Simulation summary

Au1 Bi1 Cu1 In1 in P3m1, neutral interstitial carbon atom, 36-atom simulation cell, with respect to the elemental phases
functional: r2SCAN-L
remark: doubtful: it includes the strain energy of another functional's geometry
defect formation enthalpy ΔHf: 3.80 eV

β-Mn-type Mo₃Al₂C
functional: LDA
remark: doubtful: it includes the strain energy of another functional's geometry
formation energy: -0.20 eV/atom

Fe1 Rh2 Se4 in P-1
functional: r2SCAN+rVV10
maximum local spin moment: 3.299 Bohr magnetons

C1 Ge3 in Imm2
functional: PBEsol
formation energy: 0.42 eV/atom

Co4 Mn3 Pt1 in P-4m2, substitutional iron on the cobalt site (site 2 of 3), 1 of 16 replaced
functional: r2SCAN
remark: doubtful: the cells may be in different spin or electronic states, so their differences needn't come from the stated change
electronic DOS in a window of about ±0.4 eV centered on the Fermi energy: 0.640 states/eV per atom
spin polarization P close to the Fermi level: -34.47 %
total spin magnetic moment of the cell: 25.79 Bohr magnetons

At1 O6 Rh1 Sr1 in P312
functional: SCAN+rVV10
average volume per atom: 14.7 Å3/atom

Al5 Cu1 Ta2 in P4/mmm
functional: r2SCAN
cell length a: 3.804 Å
c-axis lattice parameter: 8.547 Å

Co4 Ru1 Si5 in P4/mmm, (1 1 0)-oriented surface, film thickness 8.0 Å
functional: r2SCAN
electronic DOS in a window of about ±0.2 eV centered on the Fermi energy: 0.590 states/eV per atom

Ag1 Cl6 Cs1 Sn1 in P312
functional: MACE-MPA-0 (machine-learned potential)
elastic stiffness coefficient c44: 4.08 GPa
polycrystalline Poisson's ratio ν (Hill average): 0.358
polycrystalline longitudinal sound velocity: 2.207 km s⁻¹
polycrystalline transverse sound velocity: 1.039 km s⁻¹
Debye characteristic temperature from elastic data: 104.9 K

Fe1 Pd1 Te2 in P-3m1, (10-10)-oriented surface, film thickness 10.3 Å
functional: r2SCAN+rVV10
electronic DOS in a window of about ±0.2 eV centered on the Fermi energy: 0.565 states/eV per atom
spin polarization P close to the Fermi level: -33.43 %
maximum local spin moment: 3.280 Bohr magnetons

Al1 Ga1 S2 Se1 in Cmc2₁
functional: B1WC
theoretical band gap: 2.39 eV

YZrGe in P4/nmm
functional: PET-MAD-S 1.6 (machine-learned potential)
remark: without LO-TO splitting
top zone-centre optical mode: 237 1/cm